Computed values

## tantalum oxide Ta2O5 (Pbam, #55)
DFT-PBE results
remark: without LO-TO splitting
highest-frequency Γ mode without LO–TO splitting: 991 cm⁻¹